Computed values

When tetragonal Rh<sub>9</sub>RuTi<sub>2</sub> (space group P4/mmm, no. 123) is calculated with r2SCAN, the mean Bader charge (Ti) is 1.56 e, the mean Bader charge (Ru) is 0.24 e and the mean Bader charge (Rh) is -0.37 e.

When CsAcHgSe3 (space group Cmcm, no. 63) is calculated with r2SCAN+rVV10, the mean Bader charge (Cs) is 0.81 e, the mean Bader charge (Hg) is 0.23 e, the mean Bader charge (Ac) is 2.01 e and the mean Bader charge (Se) is -1.02 e.

We ran r2SCAN+rVV10 on monoclinic Cd<sub>2</sub>KSbBr<sub>8</sub> (space group P2/m, no. 10) and found that its mean Bader charge (K) is 0.82 e, its mean Bader charge (Cd) is 1.10 e, its mean Bader charge (Sb) is 1.44 e and its mean Bader charge (Br) is -0.56 e.

We ran r2SCAN on monoclinic Hf<sub>2</sub>CrLi<sub>2</sub>S<sub>6</sub> (space group C2/m, no. 12) and found that its mean Bader charge (Li) is 0.91 e, its mean Bader charge (Cr) is 1.27 e, its mean Bader charge (Hf) is 2.25 e and its mean Bader charge (S) is -1.26 e.

When monoclinic UTl<sub>2</sub>Si<sub>4</sub>O<sub>12</sub> (space group C2/c, no. 15) is calculated with r2SCAN, the mean Bader charge (Tl) is 0.84 e, the mean Bader charge (U) is 3.09 e, the mean Bader charge (Si) is 3.35 e and the mean Bader charge (O) is -1.51 e.

When orthorhombic Ni<sub>3</sub>Fr<sub>2</sub>S<sub>4</sub> (space group Fmmm, no. 69) is calculated with r2SCAN+rVV10, the mean Bader charge (Fr) is 0.80 e, the mean Bader charge (Ni) is 0.49 e and the mean Bader charge (S) is -0.77 e.

When orthorhombic ThInLiTe<sub>3</sub> (space group Cmcm, no. 63) is calculated with r2SCAN+rVV10, the mean Bader charge (Li) is 0.87 e, the mean Bader charge (In) is 0.59 e, the mean Bader charge (Th) is 2.02 e and the mean Bader charge (Te) is -1.16 e.

When C8H7NO4S (space group P-1) is calculated with r2SCAN+rVV10, the mean Bader charge (C) is 0.20 e, the mean Bader charge (H) is 0.19 e, the mean Bader charge (O) is -0.88 e, the mean Bader charge (N) is 0.31 e and the mean Bader charge (S) is 0.23 e.

When CsRb2AuO (space group P4/mmm) is calculated with r2SCAN+rVV10, the mean Bader charge (Cs) is 0.74 e, the mean Bader charge (Rb) is 0.78 e, the mean Bader charge (Au) is -0.81 e and the mean Bader charge (O) is -1.48 e.

We ran r2SCAN on SrLa2Pd4As4 (space group Pmmm) and found that its mean Bader charge (Sr) is 1.42 e, its mean Bader charge (La) is 1.64 e, its mean Bader charge (Pd) is -0.50 e and its mean Bader charge (As) is -0.67 e.

When monoclinic Al<sub>2</sub>GaBiO<sub>6</sub> (space group C2/c, no. 15) is calculated with r2SCAN, the mean Bader charge (Bi) is 2.02 e, the mean Bader charge (Ga) is 1.93 e, the mean Bader charge (Al) is 2.58 e and the mean Bader charge (O) is -1.52 e.

We ran r2SCAN+rVV10 on C24H20AlCl4P (space group I-4) and found that its mean Bader charge (Al) is 2.46 e, its mean Bader charge (C) is -0.14 e, its mean Bader charge (P) is 2.82 e, its mean Bader charge (H) is 0.08 e and its mean Bader charge (Cl) is -0.83 e.